Calculated properties

Crystal, Space group, Method, Result
tetragonal K2SCl4, I4/mmm, r2SCAN+rVV10, electron effective mass for density of states calculations 3.6 m_e; effective conduction band density of states (300 K) 1.7e+20 per cm³; energy offset of the second conduction band from the first 0.74 eV; hole mass 9.2 m_e; density-of-states mass md* for holes 13 m_e; hole effective density of states (Nv) at room temperature 1.2e+21 per cm³
monoclinic Au2ZrTe3, C2/m, r2SCAN+rVV10, electron effective mass for density of states calculations 2.3 m_e; effective conduction band density of states (300 K) 8.6e+19 per cm³; energy offset of the second conduction band from the first 0.32 eV; hole mass 0.49 m_e; density-of-states mass md* for holes 1.0 m_e; hole effective density of states (Nv) at room temperature 2.7e+19 per cm³
monoclinic CdMnH2F8, C2/m, r2SCAN+U+rVV10, electron effective mass for density of states calculations 6.4 m_e; effective conduction band density of states (300 K) 4e+20 per cm³; energy offset of the next same-spin conduction band 0.23 eV; energy offset to the CBM of the other spin channel 0.61 eV; hole mass 4.8 m_e; density-of-states mass md* for holes 4.0 m_e
monoclinic Mo(PO4)F, C2/m, r2SCAN+U, electron effective mass for density of states calculations 9.4 m_e; effective conduction band density of states (300 K) 7.3e+20 per cm³; energy offset of the next same-spin conduction band 1.09 eV; hole mass 3.5 m_e; density-of-states mass md* for holes 7.4 m_e; hole effective density of states (Nv) at room temperature 5e+20 per cm³
orthorhombic CaAgAs, Pnma, r2SCAN meta-GGA, electron effective mass for density of states calculations 0.18 m_e; effective conduction band density of states (300 K) 2e+18 per cm³; energy offset of the second conduction band from the first 0.44 eV; hole mass 0.16 m_e; density-of-states mass md* for holes 0.25 m_e; hole effective density of states (Nv) at room temperature 3.2e+18 per cm³
monoclinic K2NdHoTe4, P2/m, r2SCAN+rVV10, electron effective mass for density of states calculations 0.97 m_e; effective conduction band density of states (300 K) 2.4e+19 per cm³; energy offset of the second conduction band from the first 0.03 eV; hole mass 0.52 m_e; density-of-states mass md* for holes 1.0 m_e; hole effective density of states (Nv) at room temperature 2.5e+19 per cm³
triclinic K2Mg(SO4)2·2H2O, P-1, r2SCAN meta-GGA, electron effective mass for density of states calculations 0.51 m_e; effective conduction band density of states (300 K) 9.2e+18 per cm³; energy offset of the second conduction band from the first 2.41 eV; hole mass 7.6 m_e; density-of-states mass md* for holes 10 m_e; hole effective density of states (Nv) at room temperature 8.4e+20 per cm³
AgCrSnSe3, Cmcm, r2SCAN meta-GGA, electron effective mass for density of states calculations 4.2 m_e; effective conduction band density of states (300 K) 2.2e+20 per cm³; energy offset of the next same-spin conduction band 0.00 eV; hole mass 1.1 m_e; density-of-states mass md* for holes 1.5 m_e; hole effective density of states (Nv) at room temperature 4.7e+19 per cm³
Ni2CrO2(BO3) ludwigite, -, r2SCAN+U, electron effective mass for density of states calculations 5.8 m_e; effective conduction band density of states (300 K) 3.5e+20 per cm³; energy offset of the next same-spin conduction band 0.01 eV; hole mass 3.1 m_e; density-of-states mass md* for holes 3.1 m_e; hole effective density of states (Nv) at room temperature 1.4e+20 per cm³
trigonal PbTiTeO6, P-31c, r2SCAN meta-GGA, electron effective mass for density of states calculations 0.75 m_e; effective conduction band density of states (300 K) 1.6e+19 per cm³; energy offset of the second conduction band from the first 0.15 eV; hole mass 0.70 m_e; density-of-states mass md* for holes 0.71 m_e; hole effective density of states (Nv) at room temperature 1.5e+19 per cm³
tetragonal Cs4GeSe4, P42/nmc, r2SCAN+rVV10, electron effective mass for density of states calculations 1.6 m_e; effective conduction band density of states (300 K) 5.1e+19 per cm³; energy offset of the second conduction band from the first 0.00 eV; hole mass 2.7 m_e; density-of-states mass md* for holes 5.3 m_e; hole effective density of states (Nv) at room temperature 3e+20 per cm³
tetragonal Ac2CuO4, I4/mmm, r2SCAN meta-GGA, electron effective mass for density of states calculations 3.4 m_e; effective conduction band density of states (300 K) 1.6e+20 per cm³; energy offset of the next same-spin conduction band 3.75 eV; hole mass 1.5 m_e; density-of-states mass md* for holes 3.8 m_e; hole effective density of states (Nv) at room temperature 1.8e+20 per cm³